The vacancy–magnesium complex (V_P–Mg_In) in indium(III) phosphide (charge +1, spin 1/2, about C3v symmetry, nucleus: P with 4 In at 2.52 to 2.59 Å, 2.52 Å from the atom with the most spin, mean of 6 alike) was studied in HSE06 (remark: this charge is never the stable one), where its Voronoi spin population of the atom equals 0.017 electrons, its s-orbital spin population in the atom's PAW sphere equals 0.001 electrons, its spin-up minus spin-down p occupation in the atom's PAW sphere equals 0.007 electrons and its d-orbital spin population in the atom's PAW sphere equals 0.001 electrons.
Zinc as a solute on the (111) face of copper (Fm-3m, No. 225) (substitutional Zn in the topmost Cu layer midway between close-packed steps (type B, triangular microfacet), Zn–Zn spacing 7.6 Å in the step direction, unreconstructed vicinal (332) with 11.7 Å terraces) was studied in PBEsol, where its height h above the ideal (unrelaxed) terrace equals 0.12 Å and its d_min(Zn-Cu) equals 2.52 Å.
The gallium–calcium complex (Ga_Al–Ca_Al) in aluminum nitride (charge 0, spin 1/2, about C1 symmetry, nucleus: Al with 4 N at 1.86 to 1.93 Å, 1.93 Å from the atom with the most spin) was studied in PBEsol on HSE06 geometries (remark: the isotropic part lacks core polarization), where its isotropic ²⁷Al HFCC equals -15.6 MHz and its ²⁷Al anisotropic hyperfine constant b (A∥ = a + 2b) equals 0.64 MHz.
Within r2SCAN, an O atom (bonded to 1 In and 3 Ga; 3.83 Å from the defect) at interstitial H (charge -1; as H on metal; nearest metals Ga at 1.5 Å, Ga at 2.5 Å, Ga at 2.7 Å, In at 2.9 Å and In at 3.2 Å) in amorphous oxide with a metal composition of In:Ga:Zn = 2:3:1 (remark: such values missed their lab check; a learned potential made the glass; usually not the lowest form at this charge) is found to have a ¹⁷O quadrupolar coupling constant C_Q of 4.56 MHz and an asymmetry η_Q of the quadrupole coupling tensor of 0.10.
O interstitial near the amorphous Al2O3/amorphous In3GaZn2O8 interface (located 2.2 Å from interface 1 within a-Al2O3, at q = +2 bonded to 1 Al + 1 In + 1 O, at q = -2 bonded to 2 Al + 1 In) was studied in HSE06 (remark: one site in one model; the defect moves or rebonds away from this site; not converged with the cell's size; its depth differs with its charge; this method missed its lab check), where its U_eff (q = -1) equals 0.05 eV.
Within r2SCAN+rVV10, iPrOH adsorbed on fluorinated monoclinic ZrO2(-111), with 18.0 F per nm² (coverage 0.75 per nm², intact) (remark: the surface is metastable, as it has a lower form; a bond of the surface opens) is found to have a shortest bond from adsorbate O to surface Zr of 2.24 Å, a shortest hydrogen bond donated by the adsorbate's O-H group, H···F distance of 1.64 Å, a maximum adsorption-induced C–O bond length change of 0.050 Å, a maximum adsorption-induced O–H bond length change of 0.019 Å and a maximum adsorption-induced C–H bond length change of -0.013 Å.
A C atom (in C4H10O2Sb; bonded to 3 H and C; one of 2 alike) of the adsorbed product of the step O-H* + Sb(OEt)3 → O-Sb(OEt)2* + EtOH on α-cristobalite SiO2(101) with 4.9 single silanols per nm² (coverage 0.61 per nm²) was studied in HSE06 ΔSCF on r2SCAN+rVV10 geometries (remark: not checked against measurements; the product may have lower forms; less sure, as electrons probably drifted into a level that the hole pulls down), where its core-level C 1s binding-energy shift (relative to C bonded to 3 H and C in gaseous Sb(OEt)3) equals -0.42 eV.
Within ωB97M-V/C-PCM//B3LYP-D4, the W-O bond-breaking step in wet etching of WO3 (modeled by the WO2(OH)-OWO2OH cluster) by liquid water (neat H₂O, hydrolytic route, 4 added explicit H₂O) (remark: this method missed its lab check; the metal has fewer neighbors than in many solids, so may react far more easily than its film; the metal may hold too few waters; ωB97M-V's barriers on metals are below measured ones; forms with a further bridge, which can be much lower, were left out) is found to have a maximum Gibbs energy rise from the reactants or any minimum to a later transition state at 25 °C of 45.7 kJ/mol and a log10 k (Eyring, per bond, k in s⁻¹, 25 °C, pure water) of 4.8.
Within HISS, an O vacancy near the interface of SiO2 on Si3N4 (model 2) (1.3 Å into the amorphous SiO2 from interface 1, at a site bonded to 2 Si) (remark: one site in one model; includes a wider rearrangement of the stack; the same calculation in HSE06 missed its lab check) is found to have a (0/-1) charge transition level above the VBM of amorphous Si3N4 of 3.90 eV and a (-1/-2) charge transition level above the VBM of amorphous Si3N4 of 4.48 eV.
Rh_i migration in TiTaN2 (I4_1/amd, No. 141) (ordered alloy) was studied in r2SCAN, where its q_Bader(Rh) at the transition state equals -0.22 e, its transition-state rhodium magnetic moment equals 0 μB, its transition-state relaxation volume equals 24.3 Å³, its shortest Rh–N separation in the transition-state geometry equals 1.95 Å, its shortest Rh–Ti separation in the transition-state geometry equals 2.07 Å and its shortest Rh–Ta separation in the transition-state geometry equals 2.35 Å.
Within harmonic transition-state theory on rev-vdW-DF2, the surface reaction Al(CH3)3Cl* → Al(CH3)2Cl* + CH3* on θ-phase CuAl2(101) (Al/Cu termination) (remark: this method missed its lab check on barriers) is found to have a log10 of the forward rate constant in s⁻¹ at 200 °C of 10.8, a log10 of the forward rate constant in s⁻¹ at 300 °C of 11.2, a log10 of the forward rate constant in s⁻¹ at 400 °C of 11.4 and a log10(k_rev/s⁻¹) at 300 °C, per site at unit coverages of 4.8.
Within r2SCAN, an O atom (bonded to 1 In, 1 Ga and 1 Zn; 3.82 Å from the defect) at interstitial H (charge +1; as a hydroxyl; nearest metals In at 2.3 Å, In at 2.6 Å, In at 2.7 Å, In at 2.9 Å and In at 3.3 Å) in amorphous oxide with a metal composition of In:Ga:Zn = 3:1:1 (remark: such values missed their lab check; a learned potential made the glass; includes a lasting rearrangement of the glass) is found to have a ¹⁷O quadrupolar coupling constant C_Q of 5.57 MHz and an asymmetry η_Q of the quadrupole coupling tensor of 0.41.
Within r2SCAN+rVV10, a surface Ru atom (bonded to 2 H and 9 Ru, and to C of the adsorbate; 0.1 Å above the adsorbate-free surface's top heavy atom) beside intact adsorbed C2H2 on ruthenium (0001) bearing a complete H adlayer in the fcc positions (surface coverage 0.99 nm⁻²) (remark: at best metastable, as a reacted form is lower; a bond of the surface opens) is found to have a smallest bond length d(Ru–H) of 1.82 Å, a longest Ru–H bond length of 1.83 Å, a shortest Ru–Ru bond of 2.63 Å, a longest Ru-Ru bond distance of 2.75 Å and a length of the Ru-C bond to the adsorbed species of 2.04 Å.
(100) cleavage through a layer of interstitial H in iridium (Fm-3m, No. 225) (27.08 H atoms/nm² (2 per primitive in-plane cell), charge-neutral supercell, cleavage plane between atomic layers 1.92 Å apart, H in the crystal prior to cleavage) was studied in r2SCAN (remark: the guests by themselves already part the crystal), where its Bader charge on H equals -0.12 e, its d_min(H-Ir) equals 1.786 Å and its length increase ΔL perpendicular to the sheet equals 2.38 Å.
Within r2SCAN on HSE06 geometries, the zinc–nitrogen complex (Zn_Al–N_O) in alpha-aluminium oxide (charge 0, spin 1, about C1 symmetry, nucleus: Zn with 5 O at 1.91 to 2.22 Å and 1 N at 2.28 Å, part of the defect, 2.28 Å from the atom with the most spin) is found to have a C_Q(⁶⁷Zn) of 23.4 MHz and a Voronoi spin population of the atom of 0.053 electrons.
Within r2SCAN, an O atom (neighbours Ga at 1.86 Å (which has 5 O), Ga at 1.88 Å (4 O), Zn at 2.03 Å (5 O); 3.64 Å from the defect) at interstitial H (charge -1; as H on metal; nearest metals Zn at 1.6 Å, Zn at 1.8 Å, Ga at 3.1 Å, Ga at 3.2 Å and Zn at 3.3 Å) in amorphous Ga-Zn oxide (Ga:Zn = 1:1) (remark: not checked against measurements; a learned potential made the glass; usually not the lowest form at this charge; without the cell's charged background, about 0.2 eV higher per unit of positive charge; with the core hole its sign may differ) is found to have an O 1s XPS binding energy shift (initial-state approximation) referenced to the mean of all O sites in the defect-free film of -0.56 eV and an O 1s binding energy shift in the initial-state approximation, relative to the same atom without the defect of -0.56 eV.